Simulation summary

Compound & Case & Theory & Remark & Result \\
\hline
bare W(110) & reaction [C5H7O2]* + Hf(OtBu)4 → OtBu* + [C5H7O2]Hf(OtBu)3* (Hf(OtBu)4 = tetrakis(tert-butoxo)hafnium) at a full inhibitor layer of acetylacetone (enol) (bound by Hacac → C5H7O2* + ½ H2; 2.7 per nm²), 1.48 nm² cell & optB88-vdW//r²SCAN+rVV10 & not checked against measurements; from a constrained structure, not a true saddle & transition-state energy (relative to the separated reactants) 4.73 eV; activation barrier (from the adsorbed state) 5.86 eV \\
Cu (111), bare & reaction [C5HF6O2]* + Ru(tmm)(CO)3 → [C5HF6O2]Ru(tmm)(CO)2* + CO (Ru(tmm)(CO)3 = tricarbonyl(trimethylenemethane)ruthenium) at a full inhibitor layer of hexafluoroacetylacetone (enol) (bound by Hhfac → C5HO2F6* + ½ H2; 2.7 per nm²), simulation cell cross-section 1.48 nm² & optB88-vdW//r²SCAN+rVV10 & not checked against measurements; an unconfirmed saddle & transition-state energy (relative to the separated reactants) 1.77 eV; activation barrier (from the adsorbed state) 2.30 eV \\
Pt (111), bare & reaction Ru(PhEt)(Et-chd) → C16H21Ru* + H* (by C-H scission; Ru(PhEt)(Et-chd) = (1-ethyl-1,4-cyclohexadiene)(ethylbenzene)ruthenium), simulation cell cross-section 1.07 nm² & r²SCAN+rVV10 & this method missed its lab check on barriers; crowded by its periodic images; its electronic state is in doubt & transition-state energy (relative to the separated reactants) -2.80 eV \\
a-Si$_{3}$N$_{4}$ with 4.3 NH$_{2}$/nm² and 4.3 NH/nm² & reaction N-H* + HfCpCl3 → N-Hf(C5H5)Cl2* + HCl (HfCpCl3 = trichloro(cyclopentadienyl)hafnium) at a full inhibitor layer of acetic acid (bound by AcOH + NH2* → C2H3O2* + NH3; 4.3 per nm²), less one molecule per cell,, simulation cell cross-section 1.16 nm² & ωB97M-V//r²SCAN+rVV10 & not checked against measurements; its edge-sharing tetrahedra may be unusually reactive; one patch of a glass that a learned potential made; the slab has a lower form & transition-state energy (relative to the separated reactants) 0.02 eV; activation barrier (from the adsorbed state) 1.73 eV; shift of the transition-state energy by the inhibitor (inhibited less uninhibited surface, each at its best site) 0.74 eV; reaction energy (from the separated reactants to the adsorbed products) -0.05 eV; reaction energy (from the separated reactants to the separated products) -0.29 eV \\
amorphous SiO$_{2}$ film surface with an areal OH density of 4.1/nm² & reaction O-H* + SiHCl3 → O-SiHCl2* + HCl, simulation cell cross-section 1.45 nm² & ωB97M-V//r²SCAN+rVV10 & r2SCAN+rVV10 missed its lab check on barriers; one patch of a glass that a learned potential made; the reference surface relaxed to a lower form; the slab has a lower form & transition-state energy (relative to the separated reactants) 0.19 eV \\
clean (001) surface of C54-type TiSi$_{2}$ & reaction MoO2Br2 → MoOBr2* + O*, simulation cell cross-section 1.57 nm² & optB88-vdW//r²SCAN+rVV10 & r2SCAN+rVV10 missed its lab check on barriers; a higher saddle may lie on the way; other bonds change too; the slab has a lower form & transition-state energy (relative to the separated reactants) -5.17 eV \\
clean TiN(100) & reaction [C6H6N]* + MoO2Cl2 → Cl* + [C6H6N]MoO2Cl at a full inhibitor layer of aniline (bound by aniline → C6H6N* + ½ H2; 4.5 per nm²), simulation cell cross-section 1.78 nm² & r²SCAN+rVV10 & not checked against measurements; from a constrained structure, not a true saddle; the top may be a constrained point on the way into the layer & transition-state energy (relative to the separated reactants) 0.97 eV \\
Ru (0001), bare & reaction [C4H9S]* + Hf(MeCp)2Me(OMe) → Me* + [C4H9S]Hf(MeCp)2(OMe) (Hf(MeCp)2Me(OMe) = methoxo(methyl)bis(methylcyclopentadienyl)hafnium) at a full inhibitor layer of butanethiol (bound by BuSH → C4H9S* + ½ H2; 5.7 per nm²), simulation cell cross-section 1.57 nm² & r²SCAN+rVV10 & not checked against measurements; an inhibitor lifts off the surface, over an unknown barrier; from a constrained structure, not a true saddle & transition-state energy (relative to the separated reactants) 6.27 eV; activation barrier (from the adsorbed state) 6.87 eV \\